Calculated properties

trigonal Mg₂Pd₃Sn (P-3m1)
functional: AM05
N(E) within ~0.2 eV of EF: 0.344 states/eV per atom

rhombohedral Hf₂ZnN (R-3m), (11-20)-oriented surface, 4.8 Å thick film
functional: DFT (PBEsol)
N(E) within ~0.2 eV of EF: 0.537 states/eV per atom

tetragonal SrPdCuAsSb (P4/nmm), (100)-oriented surface, 4.5 Å thick film
functional: vdW-DF3-opt1
remark: doubtful
N(E) within ~0.2 eV of EF: 0.463 states/eV per atom

tetragonal W₄Mo₅ (I4/mmm), (110)-oriented surface, 6.7 Å thick film
functional: DFT (PBEsol)
N(E) within ~0.2 eV of EF: 0.882 states/eV per atom

orthorhombic Cr₅Fe₃ (Cmmm), (010)-oriented surface, 5.9 Å thick film
functional: r2SCAN meta-GGA
remark: doubtful
N(E) within ~0.2 eV of EF: 0.805 states/eV per atom
spin polarisation of the electronic states near the Fermi level: -32.60 %
highest spin moment of any atom: 3.078 μ_B

Y₅P₄S, (100) film, slab thickness ca. 9 Å, Miller indices {310} in the underlying cubic lattice, La substitution at the outermost Y positions
functional: MS1
N(E) within ~0.2 eV of EF: 0.214 states/eV per atom

cubic TiIrCoSi (F-43m), (110)-oriented surface, 6.3 Å thick film
functional: DFT-LDA
remark: not the ground state
N(E) within ~0.2 eV of EF: 0.708 states/eV per atom
highest spin moment of any atom: 0.054 μ_B
spin polarisation of the electronic states near the Fermi level: -0.49 %

Cu3InSe4 (I-42m)
functional: DFT-LDA
N(E) within ~0.2 eV of EF: 0.637 states/eV per atom

orthorhombic Ta₂Rh₃ (Fdd2)
functional: DFT-LDA
N(E) within ~0.2 eV of EF: 0.701 states/eV per atom

tetragonal ordered InP₀.₅As₀.₅ (P4/mmm), (110)-oriented surface, 11.1 Å thick film
functional: PBEsol+D3(BJ)
remark: doubtful
N(E) within ~0.2 eV of EF: 0.615 states/eV per atom

rhombohedral CoPt₃ (R-3m), (11-20)-oriented surface, 8.2 Å thick film
functional: r2SCAN meta-GGA
N(E) within ~0.2 eV of EF: 0.958 states/eV per atom
spin polarisation of the electronic states near the Fermi level: -42.23 %
highest spin moment of any atom: 2.291 μ_B

hexagonal Hf₄AuZnN₂ (P-6m2)
functional: r2SCAN meta-GGA
N(E) within ~0.2 eV of EF: 0.418 states/eV per atom

TaNbMnB4 (Imm2)
functional: DFT (PBEsol)
N(E) within ~0.2 eV of EF: 0.291 states/eV per atom
spin polarisation of the electronic states near the Fermi level: -10.85 %
G_Hill: 202.3 GPa
E_VRH: 491.3 GPa
highest spin moment of any atom: 2.007 μ_B
polycrystalline Poisson's ratio ν (Hill average): 0.214

rhombohedral Ba₂Pt₂Al (R-3m), (10-11)-oriented surface, 15.0 Å thick film
functional: r2SCAN+D3(BJ)
remark: doubtful: the cells may differ in a second way, such as a distortion that only some of them made, so their differences needn't come from the stated change
N(E) within ~0.2 eV of EF: 0.606 states/eV per atom

tetragonal Au₄In₂SnSb (I4/mmm), (100)-oriented surface, 11.2 Å thick film
functional: DFT (PBEsol)
remark: doubtful
N(E) within ~0.2 eV of EF: 0.448 states/eV per atom

tetragonal V₃CoNi₂ (P4/mmm), (110)-oriented surface, 5.3 Å thick film
functional: DFT (PBEsol)
N(E) within ~0.2 eV of EF: 1.299 states/eV per atom